Crystal, Functional, Result
"BaZrO3(110) (Pm-3m) deposited on HfO2(001) (P42/nmc), coincidence cell 2", r²SCAN+rVV10, work of separation (WoS) 2.06 J/m2; shortest nearest-neighbour distance across the interface 2.06 Å; interface dipole potential -2.43 eV
film of BaSnO3(100) (Pm-3m) on V2Se9(110) (C2/c), r²SCAN+rVV10 with HSE06 band edges, band offset VBM(BaSnO3) − VBM(V2Se9) -1.56 eV; band offset CBM(BaSnO3) − CBM(V2Se9) -0.507 eV